Compound & Symmetry & System & Functional & Mean atomic volume [Å3/atom] \\
\hline
Ga$_2$InSc$_2$N$_5$ & I4mm & - & DFT-PBEsol & 10.9 \\
RhSrBaGe & R3m & -1% biaxial strain in the (0001) plane & DFT-PBEsol & 33.4 \\